First-principles data

We ran SevenNet-l3i5 (machine-learned potential) on AuPdSb4 (P4/mmm) and found that its atomic volume is 25.4 Å3/atom.
When Ge8SiC (Imm2) is calculated with GFN1-xTB (tight binding), the D(E) averaged from about 0.4 eV below to about 0.4 eV above EF is 0.097 states/eV per atom.
We ran DFT-r2SCAN on the point defect Bi_Sc in CrB-type scandium monosilicide (12.5% Bi) and found that its D(E) averaged from about 0.4 eV below to about 0.4 eV above EF is 0.473 states/eV per atom.
When In substituting for Ga in Mn2Ir2Co2GaSi (P-4m2) (1 in 4) is calculated with DFT-r2SCAN, the cell parameter a is 4.148 angstrom, the cell parameter along the c axis is 5.948 angstrom, the average nearest-neighbor distance at the 8-coordinate dopant site is 2.652 angstrom and the relative change in mean atomic volume is 1.655 %.
We ran HISS on the point defect Pb_Ge in Tl2CoGeO6 (R3) (1 in 4) and found that its D(E) averaged from about 0.4 eV below to about 0.4 eV above EF is 0.000 states/eV per atom, its total spin moment per cell is 12 μ_B and its highest spin moment of any atom is 2.717 μ_B.
When Pt22Al2Rh3 (P1) (close pair) is calculated with optPBE-vdW (remark: doubtful: it includes the strain energy of another functional's geometry), the pair interaction energy E_int (negative values indicate attraction) is 0.177 eV.
We ran DFT-PBEsol on BiSnPt2 (P-6m2) and found that its lowest zone-centre optic mode frequency (negative when imaginary) is 68.78 cm-1.
When the point defect Ta_i× in lutetium tantalate (P21/c) (48-atom cell, from the pure elements) is calculated with PET-OMat-S (machine-learned potential), the E_f is 4.42 eV.
When Sb substituting for Ge in SrZrGe2O7 (C2) (1 in 6) is calculated with DFT-PBEsol, the total spin moment per cell is 1 μ_B and the highest spin moment of any atom is 0.178 μ_B.
We ran DFT-r2SCAN on W5Nb2Al (Pm) and found that its average distance from Nb to its 14 nearest neighbors is 2.952 angstrom.
When Cu2Nb (P63/mmc) is calculated with DFT-PBEsol, the enthalpy of formation is 0.06 eV per atom.
When a neutral N vacancy in CaZrN2 (R-3m) (28-atom cell) is calculated with r2SCAN+D3(BJ)-ATM, the calculated largest eigenvalue gap in the neighborhood of the Fermi level is 1.174 eV and the calculated E_gap (HOMO-LUMO) is 0.000 eV.
When an ultrathin sheet of PbAt2 (R-3m) (3 layers) is calculated with r2SCAN+rVV10, the energy of cleavage is 0.21 J m-2.
When CoPtNiSi6 (P3m1) is calculated with DFT-PBEsol, the D(E) averaged from about 0.4 eV below to about 0.4 eV above EF is 0.199 states/eV per atom.
When Ru2MnNb (C2/m) is calculated with PBEsol+DMFT, the largest long-lived d-shell local moment in the paramagnetic state is 3.479 μ_B and the highest instantaneous on-site magnetic moment of the d electrons is 3.671 μ_B.
We ran HISS on the (010) MoTaSi surface (Ima2) (12.0 Å film) and found that its calculated energy band gap is 0.00 eV.
We ran DFT-r2SCAN on the point defect V_Pt× (site 2 of 2) in Pt2K3O4 (Cmcm) (36-atom cell, from the pure elements) and found that its E_f is 2.30 eV.
When the point defect Al_C× (site 1 of 3) in AlTi5HfC3 (R3m) (40-atom cell, from the pure elements) is calculated with SOGGA11 (remark: doubtful: it includes the strain energy of another functional's geometry), the E_f is 6.33 eV.
When the point defect Pb_Tl (site 2 of 2) in InTl2YBr6 (R3) (1 in 6) is calculated with TASK, the total spin moment per cell is 1 μ_B and the highest spin moment of any atom is 0.263 μ_B.
When a neutral Hf vacancy in HfInSe2 (R3m) (28-atom cell) is calculated with DFT-PBEsol, the average nearest-neighbor outward relaxation at the defect site is -0.060 angstrom and the largest displacement of a host atom is 0.576 angstrom.
We ran PBEsol+DMFT on the point defect Fe_Mn in Ge2MnSe4 (R-3m) (1 in 4) and found that its largest long-lived d-shell local moment in the paramagnetic state is 3.874 μ_B and its highest instantaneous on-site magnetic moment of the d electrons is 4.005 μ_B.
When a neutral P-on-Cu antisite in LaCu4AsP2 (P4/nmm) (32-atom cell, from the pure elements) is calculated with DFT-HSE06 (remark: doubtful: it includes the strain energy of another functional's geometry), the E_f is 2.54 eV.
When Hg3Se2Te (P31m) is calculated with DFT-r2SCAN, the atomic volume is 31.6 Å3/atom.
We ran MS1 on Nb substituting for Si (site 2 of 2) in α-Si3N4 (P31c) (1 in 24) (remark: doubtful: differences from other cells or methods may come from unequal k-meshes, smearings or other settings) and found that its highest spin moment of any atom is 0.703 μ_B.